Calculated properties

H$_{2}$ on the (10-11) surface of ruthenium
functional: rev-vdW-DF2
remark: this method missed its lab check on binding energies; some starts fell apart, so it may be short-lived
harmonic Gibbs free energy of adsorption at 10 Pa and 200 °C: 0.40 eV
harmonic Gibbs free energy of adsorption at 10 Pa and 300 °C: 0.59 eV
harmonic Gibbs free energy of adsorption at 10 Pa and 400 °C: 0.78 eV

H-passivated diamond(111) with a single H on each top-layer C, band of the symmetric Hf-Cl stretch of Cl bonded to Hf (one mode per cell) at the reacting site after the step C-H* + HfCl4 → C-HfCl3* + HCl, 0.9 nm² cell
functional: rev-vdW-DF2
remark: not checked against measurements; the product may have lower forms; less sure, as it couples to atoms that were held
I$_{IR}$ per cell (E ⊥ surface): 16 km/mol